Within SOGGA, a neutral H interstitial in Sc2Te (I4/mmm) (30-atom cell, Sc-rich) (remark: doubtful: it includes the strain energy of another functional's geometry) is found to have a defect formation energy of -0.91 eV.
A neutral In vacancy (site 4 of 6) in In6Ga2Te3Se5 (P3m1) (48-atom cell, from the pure elements) was studied in PBEsol+D3 (remark: doubtful: it includes the strain energy of another functional's geometry), where its defect formation energy equals 2.00 eV.
Within PBEsol, a neutral vacant Y site in AgHfS4Y (Imma, No. 74) (relative to the pure elements, supercell of 28 atoms) is found to have a defect formation energy of 8.36 eV.
A neutral vacant Sr site (site 4 of 5) in CaMgSr14 (P4/mmm, No. 123) (relative to the pure elements, supercell of 32 atoms) was studied in mBEEF (remark: doubtful: it includes the strain energy of another functional's geometry), where its defect formation energy equals 1.19 eV.
Within HSE06, a neutral vacant vanadium site in BaF6V2 (P-31m, No. 162) (relative to the pure elements, supercell of 27 atoms) (remark: not the ground state; doubtful: it includes the strain energy of another functional's geometry) is found to have a defect formation energy of 2.76 eV.
Within PBEsol, neutral antisite Al on the Zn sublattice (next to 3 Al and 9 Zn) in Al3Zn4 (P63/m, No. 176) (28-atom supercell, Al-rich conditions) is found to have a defect formation energy of 0.17 eV.
Within PBEsol, neutral antisite Al on the Au sublattice (8-fold site) in Al4Au2SiY (P4/nmm, No. 129) (relative to the pure elements, supercell of 32 atoms) is found to have a defect formation energy of 2.53 eV.
Within PBEsol, a neutral Pt-on-Ta antisite in TaVPt6 (P4/mmm) (32-atom cell, from the pure elements) is found to have a defect formation energy of 1.47 eV.
A neutral vacant Bi site (site 1 of 3) in AgBi4La2Rh (P-4m2, No. 115) (relative to the pure elements, supercell of 32 atoms) was studied in BEEF-vdW (remark: doubtful: it includes the strain energy of another functional's geometry), where its defect formation energy equals 0.94 eV.
Neutral antisite Ti on the Al sublattice in Al6Ti7 (R-3m, No. 166) (52-atom supercell, Al-rich conditions) was studied in r2SCAN, where its defect formation energy equals 2.04 eV.
Within HSE06, a neutral vacant Cd site (next to 2 S and 4 Se) in ordered CdS0.5Se0.5 (P-1, No. 2) (relative to the pure elements, supercell of 36 atoms) (remark: doubtful: it includes the strain energy of another functional's geometry) is found to have a defect formation energy of 3.09 eV.
A neutral vacant F site (2-fold site) in CsF5Pb2 (I4/mmm, No. 139) (relative to the pure elements, supercell of 32 atoms) was studied in BLYP (remark: doubtful: it includes the strain energy of another functional's geometry), where its defect formation energy equals 5.12 eV.
A neutral vacant Ga site (site 1 of 2) in ordered In0.5Ga0.5N (Pc, No. 7) (relative to the pure elements, supercell of 32 atoms) was studied in PET-OMat-S+D3(BJ) (machine-learned potential), where its defect formation energy equals 7.36 eV.
A neutral B interstitial in Mg2Cu3Ge (R-3m) (24-atom cell, from the pure elements) was studied in PBEsol, where its defect formation energy equals 2.60 eV.
Neutral antisite Ge on the Ni sublattice (site 4 of 4) in AsGe2Ni9 (P4/mmm, No. 123) (relative to the pure elements, supercell of 48 atoms) was studied in r2SCAN, where its defect formation energy equals 1.45 eV.
Within PET-OMAD-S (machine-learned potential), a neutral vacant Hf site (site 3 of 3) in C6Hf5Ti (P4/mmm, No. 123) (relative to the pure elements, supercell of 48 atoms) is found to have a defect formation energy of 9.46 eV.